First-principles data

- 4H-SiC, doped with 10^17.3 cm⁻³ Al, grown at 1600 °C with anion share 1: HSE06 defect energies in mass action (remark: an upper limit) log₁₀(compensating charge density/cm⁻³) 12
- Si–5% Ge alloy with boron doping of 10^20.35 cm⁻³, grown at 900 °C under a hydrogen partial pressure of 10^−1 bar and post-annealed at 300 °C: HSE (25% exact exchange in Si, 33% in Ge) defect energies in mass action (remark: an upper limit) log₁₀(compensating charge density/cm⁻³) 12
- SnO (Na doping 10^19.56/cm³, Pb doping 10^19.4/cm³, growth temp. 300°C, anion share 1): r2SCAN (remark: an upper limit) log₁₀(compensating charge density/cm⁻³) 12
- SnS, doped with 10^18.46 cm⁻³ Na, grown at 340 °C with anion share 1: HSE (33% exact exchange) defect energies in mass action (remark: an upper limit) log₁₀(compensating charge density/cm⁻³) 12